trigonal zirconium ruthenium phosphide (ZrRuP) (space group P31m), neutral phosphorus vacancy (V_P) (next to 6 Ru and 3 Zr), periodic cell with 27 atoms by DFT (PBE) → density of states within about 0.4 eV of the Fermi level 0.479 states/eV per atom
trigonal Sc₂TiRu₃ intermetallic (space group P-3m1) by DFT (PBE) (remark: doubtful) → density of states within about 0.4 eV of the Fermi level 0.628 states/eV per atom
IrAl3 (space group P63/mmc), Zn substituting for Al (3-fold site), 16.7% Zn by PW91 → density of states within about 0.4 eV of the Fermi level 0.162 states/eV per atom
Li2AgSn (space group Fm-3m), Pb substituting for Sn, 1 in 8 by DFT (r2SCAN) → density of states within about 0.4 eV of the Fermi level 0.264 states/eV per atom
TaPbS2 (space group P63/mmc), In substituting for Pb, 1 in 8 by DFT-LDA (remark: doubtful) → density of states within about 0.4 eV of the Fermi level 0.299 states/eV per atom
orthorhombic AuPTeI (space group Pmc2₁) by DFT-LDA → density of states within about 0.4 eV of the Fermi level 0.425 states/eV per atom
trigonal W₃NbS₇Se (space group P3m1), antimony substituting for sulfur (Sb_S) (site 5 of 7), doped with 14.3% antimony by DFT (r2SCAN) → density of states within about 0.4 eV of the Fermi level 0.342 states/eV per atom
nickeline (NiAs) (space group P63/mmc), (11-20) surface, 7.2 Å film by DFT (PBEsol) → density of states within about 0.4 eV of the Fermi level 0.595 states/eV per atom